First-principles data

Task: estimate the r²SCAN result for AlRu2Y2 in Immm.
Answer: density of states at the Fermi energy 0.68 per eV per atom